First-principles data

According to r2SCAN meta-GGA, the (10-10) face of YAl2Ge2 (space group P-3m1) (outermost layer half a layer of Y, subsurface AlGe) has a γ_surf of 1.09 J/m^2. According to r2SCAN meta-GGA, the (110) surface of LiZnPO4·H2O (space group Pna21) (ending in half a plane of Li2H4 over O) has a γ_surf of 0.45 J/m^2. At the r2SCAN meta-GGA level, the (001) face of La2NiRh2 (space group Cmce) (outermost layer half a layer of Ni, subsurface La) shows a γ_surf of 1.23 J/m^2. At the r2SCAN meta-GGA level, the (110) surface of CuAlGeSe4 (space group I-4) (ending in half a plane of AlSe2 over Se) shows a γ_surf of 0.69 J/m^2. At the r2SCAN meta-GGA level, the (100) surface of orthorhombic MnFeP (space group Pnma) (ending in Mn over Fe) shows a γ_surf of 1.83 J/m^2. According to r2SCAN meta-GGA, the (110) face of Bi2GeO5 (space group Cmc21) (outermost layer Bi, subsurface O and O) has a γ_surf of 0.74 J/m^2. At the r2SCAN meta-GGA level, the (101) face of Ba8Al10O5(BO3)12 (space group P-1) (outermost layer 2 Al (out of Al2O3B3), subsurface 2 O (out of O3B), 2 O, OB (out of O3B), O3B3 (out of Al2O3B3) and O) shows a γ_surf of 0.83 J/m^2. At the r2SCAN meta-GGA level, the (0001) face of Bi2(SO4)3 (space group R-3) (outermost layer BiO3, subsurface S3O3) shows a γ_surf of 0.24 J/m^2. According to r2SCAN meta-GGA, the (100) surface of Al2Ge2O7 (space group P21/c) (ending in O over Al) has a γ_surf of 0.68 J/m^2. According to r2SCAN meta-GGA, the (10-11) surface of SrRuO3 (space group R-3c) (ending in half a plane of SrO over O) has a γ_surf of 1.65 J/m^2. According to r2SCAN meta-GGA, the (121) face of Ca2SiS4 (space group Pnma) (outermost layer S, subsurface 2 S) has a γ_surf of 0.56 J/m^2. At the r2SCAN meta-GGA level, the (1-11) face of CuRuF6 (space group P-1) (outermost layer half a layer of F, subsurface 2 F and CuRu) shows a γ_surf of 0.33 J/m^2.